Simulation summary

crystal, space group, method, remark, spin-spiral period [Å], angular deviation δθ from collinearity for the nearest twisted spin pair in the magnetic spiral [°], spin rotation per unit length along the spiral propagation direction [° per nm]
Ag₂MnSnTe₄, No. 121, r²SCAN+rVV10, with a gain too small to trust, 14, 13, 264